DFT results

Crystal; Symmetry; Case; Functional; Result
hexagonal CsNbCl3 (cesium niobium chloride); P-6m2; -; r2SCAN+rVV10; formation energy -1.81 eV/atom
orthorhombic VFeB3 (vanadium iron boride); Cmcm; -; DFT-PBE; "density 5.87 g/cm³; energy above competing phases -20 meV/atom; cohesive energy 6.43 eV/atom; states at Fermi level 0.48 per eV per atom"
cubic PuO3 (plutonium oxide); Pm-3m; -; DFT (r2SCAN); magnetic moment 0.50 μB/atom
tetragonal IrZnGa2 intermetallic; P4_2/mnm; ISPIN = 1; DFT-PBE; formation energy -0.38 eV/atom
tetragonal GdAg6Ge2 (gadolinium silver germanide); I4/mmm; -; DFT (r2SCAN); magnetic moment 0.00 μB/atom
BaLu2ZnO5; Immm; -; hybrid DFT (HSE06); calculated band gap 3.96 eV
triclinic CaNiMnO5 (calcium nickel manganese oxide); P-1; -; PBEsol, on the structure from r2SCAN+U, of the electrons alone, at long wavelengths; "refractive index in PBEsol 2.846; birefringence in PBEsol 1.035"
triclinic Be1 F4 Ge1; P-1; -; r2SCAN+rVV10; volume 12.8 Å³/atom
monoclinic Ba1 C2 N2 Ru1; P2_1/m; -; DFT (r2SCAN); volume 20.9 Å³/atom
TiRuIrO6; P42nm; -; DFT (r2SCAN); formation energy -1.77 eV/atom
monoclinic Cs6Ni2O7 (cesium nickel oxide); C2/m; -; DFT (r2SCAN); volume 23.4 Å³/atom
monoclinic Pd5Cl14 (palladium chloride); C2/m; -; hybrid DFT (HSE06); calculated band gap 0.78 eV